Formula & Space group & Method & Computed band gap [eV] & measured \\
\hline
Na2MgSeS & I212121 & GW (G0W0@PBE) & 4.1 & - \\
HfZrN2S & Cm & mBJ & 1.7 & - \\
ScAlN2 & P4/mmm & DFT-PBEsol & 0.6 & - \\
Sc2O3 & C2/m & rev-vdW-DF2 & 3.8 & Sc2O3 (cubic, Ia-3): band gap = 6.0 eV \\